First-principles data

BN (space group F-43m), C migration by the vacancy mechanism, path: the lowest for long-range travel, on N's site, paired with a vacancy of N, charge 0
functional: DFT (PBEsol)
remark: not checked against measurements
E_mig: 7.07 eV
migration volume (positive if pressure raises the barrier): 3.8 Å³
lowest slope of migration energy vs. tensile biaxial strain in the (001) plane among hop orientations: -318 meV/%
dE_m/dε for in-plane biaxial strain, (001) plane (ε > 0 in tension, max. over orientations): 185 meV/%
smallest signed change in migration barrier per unit tensile strain over all orientations, uniaxial stress along [110]: -212 meV/%
maximum strain derivative of the migration barrier over orientations, uniaxial stress along [110] (tensile strain positive): 165 meV/%

Hf (space group P63/mmc), Ag migration by the interstitial mechanism
functional: RPBE on r2SCAN geometries
remark: not checked against measurements; too small to resolve in some methods; activation energies built on it missed their lab check
migration barrier in all three dimensions: 0.02 eV

Mo2C (space group Pbcn), Zr migration by the vacancy mechanism, on Mo's site, paired with a vacancy of Mo, axes a < c < b
functional: PBEsol on r2SCAN geometries
remark: not checked against measurements; activation energies built on it missed their lab check
in-plane migration barrier, (010) plane: 2.72 eV
upper-bound activation energy for migration in three dimensions: 2.79 eV
maximum saddle-point energy of the dopant-moving jumps, with the lowest dopant–vacancy pair as zero: 1.73 eV

Al (space group Fm-3m), Sb migration by the vacancy mechanism, on Al's site, paired with a vacancy of Al
functional: PBEsol on r2SCAN geometries
remark: not checked against measurements
migration barrier in all three dimensions: 0.65 eV
maximum saddle-point energy of the dopant-moving jumps, with the lowest dopant–vacancy pair as zero: 0.35 eV
Eb(solute–vacancy), with Eb > 0 for attraction: 0.31 eV

fluorite calcium difluoride, Ag_i migration, path: the lowest for long-range travel, charge +1
functional: DFT (PBEsol)
remark: depends on the cell's size; an unconfirmed saddle; not checked against measurements
E_mig: 2.01 eV
migration volume (positive if pressure raises the barrier): 11.6 Å³
lowest slope of migration energy vs. tensile biaxial strain in the (001) plane among hop orientations: -105 meV/%
dE_m/dε for in-plane biaxial strain, (001) plane (ε > 0 in tension, max. over orientations): -60 meV/%
smallest signed change in migration barrier per unit tensile strain over all orientations, uniaxial stress along [110]: -108 meV/%
maximum strain derivative of the migration barrier over orientations, uniaxial stress along [110] (tensile strain positive): 77 meV/%

diffusion of the pair of substitutional Cl and a vacancy on Cu sites along the Σ5 (310)[001] symmetric tilt grain boundary in θ-CuAl2
functional: RPBE
remark: not checked against measurements; a path might leave an antisite behind; a lower path may exist
barrier height for diffusive migration along [1-30]: 2.18 eV

orthorhombic Ni2Si (dinickel silicide) (space group Pnma), Rh_i migration, axes b < a < c
functional: DFT (r2SCAN)
remark: not checked against measurements
energy barrier for migration parallel to [010]: 1.72 eV
migration barrier in all three dimensions: 1.84 eV
solution energy at the highest saddle point, relative to bulk Rh: 4.37 eV

hexagonal HfB2 (hafnium diboride) (space group P6/mmm), vacancy-assisted calcium migration, on Hf's site, paired with a vacancy of Hf
functional: DFT (r2SCAN)
remark: not checked against measurements; activation energies built on it missed their lab check
in-plane migration barrier, (001) plane: 6.26 eV
upper-bound activation energy for migration in three dimensions: 8.94 eV
maximum saddle-point energy of the dopant-moving jumps, with the lowest dopant–vacancy pair as zero: 3.97 eV

orthorhombic TiSi2 (titanium disilicide) (space group Cmcm), vacancy-assisted hafnium migration, on Ti's site, paired with a vacancy of Ti, axes a < c < b
functional: DFT (r2SCAN)
remark: not checked against measurements; activation energies built on it missed their lab check
energy barrier for migration parallel to [001]: 5.66 eV
upper estimate of the hopping barrier for two-dimensional migration within the (010) plane: 6.28 eV
maximum saddle-point energy of the dopant-moving jumps, with the lowest dopant–vacancy pair as zero: 5.66 eV